[Boltzmann equation in r2SCAN+U] CuMg2V2O8 (space group P21/c): κC/(κP + κC) at T = 300 K (r2SCAN+U phonon BTE) = 8.11 %, r2SCAN+U average phonon linewidth-to-frequency ratio at 300 K = 1.7 %
[r2SCAN] MnO6RhSm2 (space group P-1): density = 7.86 g/cm³, decomposition energy ΔEd (compound minus competing phases) = 17 meV atom⁻¹
[r2SCAN] O3TiTl2 (space group Pnma), (201) face: surface energy σ = 0.3 J m-2
[HSE06] Sr2YTaO6 (space group I4/m): net spin moment = 0.0 Bohr magnetons per atom
[r2SCAN] Al3Cu7Th2 (space group P2/m): net spin moment = 0.0 Bohr magnetons per atom
[r2SCAN] Hf4GaN2 (space group P63/mmc): theoretical VBM–CBM gap = 0.0 eV
[r2SCAN with the coupling to phonons] Ge4Ho3Pt7 (space group C2/m): Sommerfeld constant γ from r2SCAN = 20.58 mJ/(mol K²)
[strained cells' levels (r2SCAN, without spin-orbit coupling)] LiVO3 (space group R-3), temperature: 900, bands: hse06, carriers: electrons, doping: 19: deformation potential Ξ of the conduction band = 1.5 eV
[r2SCAN] Sc3Sb2Se (space group Immm): density = 5.32 g/cm³, decomposition energy ΔEd (compound minus competing phases) = 20 meV atom⁻¹, E_coh = 4.63 eV/atom, density of states at the Fermi energy = 0.37 per eV per atom
[DD-r2SCANH with spin-orbit coupling] CaO6PbZr2 (space group Pmc2_1): Eg^dir − Eg (DD-r2SCANH) = 0.00 eV
[r2SCAN, from the elastic constants] Hg2S3Zn (space group Cmc2_1): polycrystalline P-wave velocity VP = 3.72 km/s, polycrystalline transverse sound velocity = 1.75 km/s, elastic Debye temperature = 203 K
[r2SCAN+rVV10] Cu2Se2Te (space group C2/m): net spin moment = 0.0 Bohr magnetons per atom
[r2SCAN+rVV10] LiO2Ti (space group I4_1/amd), (001) face: surface energy σ = 1.2 J m-2
[PBEsol] Hf2Mn3Ta (space group P6_3/mmc): largest local moment = 1.01 μB, saturation magnetisation μ_0M_s = 0.00 T, modulus of the electron spin polarization P(EF) = 0.00 %, energy gain of the FM state over the most stable alternative spin configuration = -8 meV per magnetic atom
[r2SCAN] Al6Co5 (space group P-3m1): net spin moment = 0.0 Bohr magnetons per atom
[isotropic Eliashberg theory in r2SCAN] Mg4PdY (space group Pmma): Tc from the isotropic Eliashberg equations using r2SCAN with any SOC correction applied = 0.0 K